Compound  System  Theory  Remark  E_form [eV]
C15 YRh2  point defect V_Rh⁰, 24-atom simulation cell, Rh-rich chemical potentials  r2SCAN  doubtful: it includes the strain energy of another functional's geometry  2.36